Compound & Space group & Case & Method & Remark & Ionization potential [eV] \\
\hline
MoSeTe & - & two-dimensional crystal & PBE0@PBE & doubtful & 5.96 \\
matlockite-type SrFBr & P4/nmm & (100) surface, 8.4 Å film & revPBE & - & 5.87 \\
GeTiO₃ & R3̄ & two-dimensional crystal, 2 layers & LDA+U & - & 5.55 \\
Rb₃Bi & - & thin film exposing the (0001) face, about 12 Å thick, with K for the outermost Rb & DFT-PBE & - & 2.41 \\
Hg₅Se₂Te₃ (100) surface & Imm2 & 9.2 Å film & revPBE+D3 & - & 5.02 \\
beta-Si3N4 & P63/m & (0001) surface, 7.3 Å film & DFT-PBEsol & - & 5.81 \\
Ba₂HfO₄ (001) surface & I4/mmm & 20.4 Å film & PW91 & - & 3.75 \\
GaAl₂SbAs₂ (112̄0) surface & P3m1 & 4.2 Å film & DFT-PBE & - & 5.34 \\